Crystal, Symmetry, Case, Method, Remark, Result
surface with Miller indices (110) of Hf₀.₅Zr₀.₅O₂ in its monoclinic P21/c structure, -, "with water at a chemical potential of -1.5 eV from a free molecule's energy at 0 K, lowest termination found", r2SCAN+rVV10, not checked against measurements, water coverage 5.2 H2O per nm²
clean Si₀.₇₅Ge₀.₂₅(001)-(2×1) surface of a layer commensurate with the silicon lattice (−1.0% in-plane strain), -, "reaction PH3(g) → PH2* + H* (dissociative adsorption; PH2 goes to the Si atom and H to the Ge atom) at the two atoms of one dimer (bare Si and bare Ge), 2.36 nm² cell", transition-state theory on rev-vdW-DF2//r2SCAN+rVV10, r2SCAN+rVV10 missed its lab check on barriers; one random arrangement of the alloy, "log10 of the reaction rate per free site in s⁻¹ from the gas at 1 Torr and 400 °C 3.6; log10 of the reaction rate per free site in s⁻¹ from the gas at 1 Torr and 600 °C 3.3; log10 of the reaction rate per free site in s⁻¹ from the gas at 1 Torr and 800 °C 3.2; log10 of the reaction rate per free site in s⁻¹ from the gas at 1 Torr and 1000 °C 3.1; log10 of the surface reaction rate constant in s⁻¹, starting from the adsorbed state, at 400 °C 6.5; log10 of the surface reaction rate constant in s⁻¹, starting from the adsorbed state, at 600 °C 7.9"
"H-terminated Si(100)-(2×1), one H per surface dimer atom", -, "reaction HfCp2Me2 → Hf(C5H5)2Me* + Me* (opening one of the surface's Si-Si bonds; HfCp2Me2 = bis(cyclopentadienyl)dimethylhafnium), 1.18 nm² cell, gas at 10 Pa", transition-state theory on rev-vdW-DF2//r2SCAN+rVV10, this method missed its lab check on sticking probabilities; a lower path may exist; with estimated vibrations, "log10 of the first-order rate constant for reaction of the adsorbed species, in s⁻¹, at 250 °C -8.4"
the gas-phase dissociative ionization e⁻ + SiEt(NMe2)3 → SiEt(NMe2)2⁺ + NMe2 + 2 e⁻, -, -, r2SCAN-D4//ωB97X-D3(BJ), not checked against measurements, thermochemical reaction threshold ΔE(0 K) 8.96 eV
"HfO₂:Pb (Pca2₁, 6.25% cation-site substitution, 3.12% of O sites vacant for charge balance)", -, "stress-free, one quasi-random Hf30Pb2O62 cell, single domain, axis 1 the long one and 3 along the polarization as counted from fluorite", DFT (LDA), not checked against measurements, elastic stiffness constant C11 379 GPa; elastic stiffness constant C22 354 GPa; elastic stiffness constant C33 352 GPa; elastic stiffness constant C23 119 GPa; elastic stiffness constant C13 114 GPa; elastic stiffness constant C12 141 GPa
gaseous IrCp(NH3), -, name: ammine(cyclopentadienyl)iridium, r2SCAN-D4//ωB97X-D3(BJ), "the singlet is spin-contaminated, so the true gap is probably about twice this", S–T gap E_singlet − E_triplet (without ZPVE) 0.25 eV
a shorted capacitor of wurtzite GaN (0001) between N-ended TaN(111) electrodes, -, "8 cation planes thick, rock-salt TaN strained to fit the film, abrupt single-domain model", r2SCAN+rVV10, "the same calculation in HSE06 missed its lab check; an electrode reconstructed; in GaN, electron barriers came out too high and hole barriers too low", electron barrier Φ_e at the interface with negative bound polarization charge 1.16 eV; Schottky barrier for electrons Φ_Bn (P toward the contact) 0.84 eV; Φ_p (P pointing away from the interface) 1.17 eV; hole Schottky barrier height with polarization pointing toward the interface 1.49 eV
an O vacancy near the interface of amorphous SiO2 on amorphous InGaZnO4 (model 2), -, "2.1 Å into the amorphous InGaZnO4 from interface 2, total charge 0, reaction: the O vacancy + H2 → 2 H on its cations", DFT-r2SCAN, one path at one site in one model; the H2 is bound to the site; not checked against measurements, "energy of the transition state with respect to the neutral site plus free H₂ 1.13 eV; FS energy referenced to the separated reactants, neutral site and gas-phase H₂ 0.03 eV"
gas-phase reaction ZnH(NEt2) → ZnH2 + EtN=CHMe, -, -, ωB97M-V//PBE0-D3(BJ), not checked against measurements, one-step enthalpy of the transition state relative to the reactants at 298 K 166.4 kJ mol⁻¹; one-step Gibbs energy of the transition state relative to the reactants at 298 K and 1 bar 165 kJ mol⁻¹; one-step Gibbs energy of the transition state relative to the reactants at 500 K and 1 bar 163 kJ mol⁻¹; one-step Gibbs energy of the transition state relative to the reactants at 700 K and 1 bar 161 kJ mol⁻¹
[AlF₆]³⁻(aq), -, "octahedral, singlet", ωB97M-V/SMD//B3LYP-D4 with 12 explicit outer waters, -, sum of IAO charges on the outer-shell water molecules -0.70 e
reaction TaCp(CO)4* + H* → Ta(CO)4* + CpH* on Al-terminated Al3Ta(110), -, -, harmonic transition-state theory on optB88-vdW//rev-vdW-DF2, "the same calculation in rev-vdW-DF2 missed its lab check on barriers; the surface itself rearranges; only an estimate, as no saddle converged", "log10 of the forward reaction rate per site in s⁻¹ at unit coverages and 200 °C -5.2; log10 of the forward reaction rate per site in s⁻¹ at unit coverages and 300 °C -1.9; log10 of the forward reaction rate per site in s⁻¹ at unit coverages and 400 °C 0.5; lg(k_rev/s⁻¹) at 300 °C, site-normalised, unit coverages -9.4"
unsupported (111) nanosheet comprising 5 cationic layers of m-HfO₂ (P21/c), -, "at +3% biaxial strain, bare", PBEsol on r2SCAN+rVV10 geometries, not checked against measurements, "surface energy σ (mean of both faces, relative to the equally strained crystal) 1.50 J/m2; energy difference ΔE relative to the undeformed monoclinic (P21/c) bulk crystal 537.5 meV per cation; energy of the bulk counterpart under the same strain above the strain-free bulk P21/c phase 55.7 meV per cation; absolute vacuum-level difference between the two surfaces 0.00 eV"
α-quartz silicon(IV) oxide, P3₂21, "Fe substituting for Si (FeSi), charge -1, spin 5/2, about C2 symmetry, nucleus: O with 2 Si at 1.61 to 1.63 Å, 4.31 Å from the atom with the most spin, mean of 2 alike", DD-PBE0 on HSE06 geometries, -, ¹⁷O A_iso -0.30 MHz; b(¹⁷O) in A∥ = a + 2b -0.23 MHz; ¹⁷O quadrupole coupling constant -5.16 MHz; net spin within the atom's Voronoi cell 0.004 electrons
the reaction CH3C(CH)N* → CH2C(CH)N* + H* on Mo(111), -, -, harmonic transition-state theory on r2SCAN+rVV10//rev-vdW-DF2, the same calculation in rev-vdW-DF2 missed its lab check on barriers, "log10 of the forward rate constant in s⁻¹ at 200 °C 3.3; log10 of the forward rate constant in s⁻¹ at 300 °C 4.9; log10 of the forward rate constant in s⁻¹ at 400 °C 6.0; lg(k_rev/s⁻¹) at 300 °C, site-normalised, unit coverages 3.5"
"Zn-O bond-breaking reaction between HF and Zn(OH)(H₂O)₂-OSn(OH)₃ in water (model cluster for oxides of In, Ga, Zn or Sn, including IGZO and ITO)", -, "3 further explicit waters, etchant at 1 mol/L, a path on which the metal first binds the new group", r2SCAN-D4/SMD//B3LYP-D4, "this method missed its lab check; the change with temperature is unreliable; the metal has fewer neighbors than in many solids, so may react far more easily than its film; the metal may hold too few waters; ωB97M-V's barriers on metals are below measured ones; forms with a further bridge, which can be much lower, were left out", log10 of the per-bond transition state theory rate in s⁻¹ at 80 °C in 1 M etchant 6.3
amorphous Ga-Zn-O with Ga:Zn = 1:1, -, "Ga atom (with a share of the trapped electrons; neighbours O at 1.86, 1.87 and 2.01 Å; nearest metal Ga at 2.38 Å; 4.33 Å from the defect) at an O vacancy holding one H (charge -1; as H on metal; the missing O was bonded to 3 Ga; nearest metals Ga at 1.8 Å, Ga at 1.9 Å, Ga at 2.3 Å, Zn at 3.1 Å and Zn at 3.2 Å)", HSE06 ΔSCF on r2SCAN geometries, "not checked against measurements; a learned potential made the glass; metals trap two of the electrons, and in HSE06 such forms are almost never as stable as charge +1; without the cell's charged background, about 0.2 eV higher per unit of positive charge", Ga 2p core-level shift (CLS) from the mean Ga binding energy in the pristine film -0.37 eV
rhombohedral moly disulfide, -, "Ru substituting for Mo (RuMo), with the pure elements as reservoirs", r2SCAN+rVV10 with HSE06 band edges, not checked against measurements, formation energy with the Fermi level at midgap 3.02 eV; q minimizing the formation energy E_f(q) at E_F = E_g/2 above the VBM 0.00 e
otherwise H-passivated Si(001)-2×1 surface, -, "reaction SiCl3* + H* → SiCl2* + HCl(g) (elimination from an adsorbed fragment; the group's Cl leaves with the other site's H, and its Si atom bonds to that site) at the two atoms of one dimer (Ge-SiCl3 and Ge-H), 2.36 nm² cell", r2SCAN+rVV10, not checked against measurements, "ΔE_rxn (separated products) 2.14 eV; reaction energy to the adsorbed products, before desorption 1.90 eV; desorption energy of the gaseous product 0.24 eV"
antipolar orthorhombic (Pbca) ZrO2 with Mg on 3.12% of the cation sites and compensating vacancies on 1.56% of the O sites, -, "clamped to the polar phase's (111) plane at +2% biaxial strain, in its own lowest orientation, one quasi-random Zr31MgO63 cell", HSE06 on r2SCAN+rVV10 geometries, not checked against measurements, relative energy (polar Pca2_1 film = 0) 10.1 meV per formula unit
α-gallium mononitride, -, "P-Ge pair (PN–GeGa), charge +1, atom: N with 1 Ge at 1.88 Å and 3 Ga at 1.96 to 2.00 Å, 1.9 Å from the defect", DFT-r2SCAN, -, ground-state Bader charge of N -1.60 e; change in N Bader charge relative to the perfect crystal 0.01 e
amorphous Al₂O₃ surface with an OH density of 7.2 nm⁻², -, "reaction O-H* + Ru(tmm)(CO)3 → O-Ru(CO)3(tmm·H)* (Ru(tmm)(CO)3 = tricarbonyl(trimethylenemethane)ruthenium) at a full inhibitor layer of aniline (bound by aniline + OH* → C6H6N* + H2O; 4.5 per nm²), 1.11 nm² cell, gas at 10 Pa", transition-state theory on r2SCAN+rVV10, "not checked against measurements; from a constrained structure, not a true saddle; one patch of a glass that a learned potential made; the final products' energy is unknown; the slab has a lower form; with estimated vibrations", "log10(r_net / s⁻¹) per site at 150 °C, competing reactions neglected -96.5; log10(r_net / s⁻¹) per site at 250 °C, competing reactions neglected -78.4; log10(r_net / s⁻¹) per site at 350 °C, competing reactions neglected -66.1"
reactant complex of the gas-phase oxidative addition Ru(cymene) + HCl → RuH(cymene)Cl, -, triplet; cymene: p-cymene, ωB97M-V//ωB97X-D3(BJ) (ωB97X-V for some structures), not checked against measurements, relative enthalpy at 298 K (vs. separated reactants) -45.9 kJ mol⁻¹
Ge(100)-(2×1) surface made up of H–Ge–Ge–OH dimers with all OH groups on one side of the row, -, "band of the Hf-N stretch of N bonded to two C and Hf (mixed with the skeletal bend at CH2 bonded to C and N; the 3rd highest in wavenumber of 3 such; one mode per cell) at the reacting site after the step O-H* + Hf(NEtMe)4 → O-Hf(NEtMe)3* + HNEtMe, 1.3 nm² cell", rev-vdW-DF2, the product may have lower forms, wave number (harmonic) 390 cm⁻¹
interstitial O in amorphous InGaZnO4 of low density (5.53 g/cm³), -, "at a site where it rests at charge 0 as a peroxide ion, with O bonded to Zn at 2.00 Å, Ga at 2.05 Å, In at 2.38 Å, and O bonded to Zn at 1.97 Å, Zn at 2.11 Å", DD-PBE0, "a learned potential made the glass; not checked against measurements, and a related check on crystals missed; one site in one model; includes a lasting rearrangement of the glass", transition level (0/2-) below E_c 1.54 eV; transition level (0/2-) above E_v 2.18 eV